| Formula | Space group | System | Method | Remark | Core-level W 4f binding-energy shift (relative to the perfect crystal) [eV] |
|---|---|---|---|---|---|
| 2H-WSe2 | P63/mmc | N on Se's site next to a vacancy of Se, 2H polytype, at the measured lattice, charge +1, atom: W with 1 N at 1.95 Å and 4 Se at 2.50 to 2.51 Å, 1.9 Å from the defect | HSE06 ΔSCF on r²SCAN geometries | such values missed their lab check, which had only other elements | 0.73 |